First-principles data

* BaMg4Ge2Si (P4/mmm), neutral Ge vacancy, 32-atom cell, from the pure elements: r2SCAN E_form 2.04 eV
* beta-PbO2 (P42/mnm), Br substituting for O, 1 in 16: r2SCAN substitution energy E_sub 1.58 eV
* Ba4Sn3GeO12 (P1): r2SCAN density 5.337 g/cc, average nearest-neighbor distance 2.053 Å, a 4.211 Å, b 6.203 Å, c 13.94 Å, Ge–neighbour distance averaged over the 4 closest atoms 1.791 Å
* Pt3Te2 (R32): r2SCAN a 6.762 Å, c 8.054 Å, density 13.13 g/cc, average nearest-neighbor distance 2.659 Å, minimum interatomic distance 2.659 Å
* CsTlTeSe2 (C2/m), (010) slab, film thickness 8.1 Å: r2SCAN ionisation energy 3.99 eV
* SiO2 (P2_12_12_1): HSE06 theoretical width of the largest electronic gap close to EF 7.404 eV, theoretical energy gap between occupied and unoccupied states 7.404 eV; vs experiment: SiO2 (phase not stated): band gap 9.0 eV (indirect)
* Ti2MoCo6Ni3 (R3m), neutral Mo_Co defect (next to 6 Co, 1 Mo, 2 Ni and 3 Ti), 36-atom simulation cell, with respect to the elemental phases: r2SCAN (remark: doubtful: it includes the strain energy of another functional's geometry) E_form 1.58 eV
* Fe4Pt5 (I4/mmm), (110) surface, 17.0 Å film: r2SCAN surface energy γ 2.31 J m-2
* TlSe-type InGaTe2, (100) slab, film thickness 8.3 Å: r2SCAN+rVV10 electron affinity χ 4.74 eV
* Hf2ZrS3Se3 (P31m), sheet, 1 layer: r2SCAN+D3(BJ) effective mass of electrons 0.44 m0
* BeZnTe2 (Cm), (010) slab, film thickness 10.3 Å: PBEsol surface energy γ 0.40 J m-2
* WGe2 (I4/mmm): PBEsol density of states N(E) averaged over approximately EF ± 0.4 eV 0.275 states/eV per atom
* ZrTi4 (I4/m): PBEsol average volume per atom 17.8 Å3/atom
* tetragonal rutile VO2, (101) slab, film thickness 7.2 Å: HSE06 (remark: doubtful: the cells may be in different spin or electronic states, so their differences needn't come from the stated change) maximum site-projected spin moment 1.247 μ_B
* MgPt2Al (I4/mmm), In_Mg defect, 1 of 8 replaced: LDA density of states N(E) averaged over approximately EF ± 0.4 eV 0.336 states/eV per atom
* BaPd2Au4 (I4/mmm): PBEsol (remark: doubtful: the k-mesh, or the interpolation on it, may be too coarse) density of states N(E) averaged over approximately EF ± 0.4 eV 0.389 states/eV per atom